compound & space group & case & method & remark & result \\
\hline
MnBSi & P21/m, No. 11 & (010) slab, 4.3 Å film & PBEsol & - & N(E) within ~0.2 eV of E_F 0.496 states/eV per atom; spin polarization P close to the Fermi level -68.88 %; largest single-site spin moment (m_max) 2.149 Bohr magnetons \\
ZnAl3 & C2/m & (010) surface, 8.4 Å film & vdW-DF3-opt1 & - & N(E) within ~0.2 eV of E_F 0.418 states/eV per atom \\
Au2Al & Fm-3m & (110) surface, 12.7 Å film & HSE03 & doubtful & N(E) within ~0.2 eV of E_F 0.397 states/eV per atom \\
BaIr2As2 & I4/mmm & (100) surface, 4.0 Å film & HISS+SOC & - & N(E) within ~0.2 eV of E_F 0.724 states/eV per atom \\